Computed values

We ran r²SCAN on the intrinsic stacking fault on (1 1 1) with displacement vector 1/6[1 1 -2] in fcc Au and found that its excess volume per unit area is 0.05 Å and its smallest distance between two Au atoms is 2.91 Å.
We ran r²SCAN on the extrinsic stacking fault on (1 1 1) with displacement vector 1/6[1 1 -2] on each of two planes in fcc Ir and found that its excess volume per unit area is 0.01 Å and its smallest distance between two Ir atoms is 2.71 Å.
When the asymmetric 80° grain boundary (-8 5 3 1)/(1 3 -4 -11) in hcp Ru is calculated with r²SCAN, the excess volume per unit area is 0.24 Å and the smallest distance between two Ru atoms is 2.39 Å.
When the asymmetric 46.8° grain boundary (1 -12 8)/(14 -3 2) (Σ19) in L12 Al3Sc is calculated with r²SCAN, the excess volume per unit area is 0.33 Å, the smallest distance between two Al atoms is 2.53 Å, the shortest Al–Sc interatomic distance is 2.64 Å and the smallest distance between two Sc atoms is 3.11 Å.
When the Lu-rich antiphase boundary on (1 0 0) with displacement vector 1/2[1 -1 0] in L12 Al3Lu is calculated with r²SCAN, the excess volume per area (against the perfect crystal with as many atoms) is 0.38 Å, the smallest distance between two Al atoms is 2.94 Å, the shortest Al–Lu interatomic distance is 2.92 Å and the smallest distance between two Lu atoms is 3.23 Å.
We ran r²SCAN on the asymmetric 35.4° grain boundary (1 -4 1)/(-11 -4 5) (Σ27) in CsCl-type ScAl (remark: a lower structure may exist; may depend on the cell's size) and found that its excess volume per unit area is 0.41 Å, its smallest distance between two Al atoms is 2.54 Å, its shortest Al–Sc interatomic distance is 2.73 Å and its smallest distance between two Sc atoms is 3.02 Å.
We ran r²SCAN on the asymmetric 43.1° grain boundary (3 -15 5)/(13 -9 3) (Σ37) in bcc Mo and found that its excess volume per unit area is 0.28 Å and its smallest distance between two Mo atoms is 2.42 Å.
When the asymmetric 52.2° grain boundary (5 -11 3)/(-5 -9 7) (Σ31) in fluorite NiSi2 is calculated with r²SCAN, the excess volume per unit area is 0.34 Å, the smallest distance between two Si atoms is 2.30 Å, the shortest Si–Ni interatomic distance is 2.17 Å and the smallest distance between two Ni atoms is 2.43 Å.
When the extrinsic stacking fault on (1 1 1) with displacement vector 1/6[1 1 -2] on each of two planes in fcc Al is calculated with r²SCAN, the excess volume per unit area is 0.04 Å and the smallest distance between two Al atoms is 2.82 Å.
We ran r²SCAN on the asymmetric 40.5° grain boundary (5 -14 3)/(-5 -13 6) (Σ23) in fluorite CoSi2 (remark: a lower structure may exist; may depend on the cell's size) and found that its excess volume per unit area is 0.21 Å, its smallest distance between two Si atoms is 2.30 Å, its shortest Si–Co interatomic distance is 2.16 Å and its smallest distance between two Co atoms is 2.54 Å.
We ran r²SCAN on the antiphase boundary on (1 0 0) with displacement vector 1/3[0 0 1] in C11b MoSi2 and found that its excess volume per unit area is 0.10 Å, its smallest distance between two Si atoms is 2.53 Å, its shortest Si–Mo interatomic distance is 2.49 Å and its smallest distance between two Mo atoms is 3.01 Å.
When the asymmetric (1 -3 -1)/(-4 2 -1) GB with 78° misorientation in MnP-type RhSi is calculated with r²SCAN (remark: a lower structure may exist), the excess volume per unit area is 0.25 Å, the smallest distance between two Si atoms is 2.43 Å, the shortest Si–Rh interatomic distance is 2.26 Å and the smallest distance between two Rh atoms is 2.71 Å.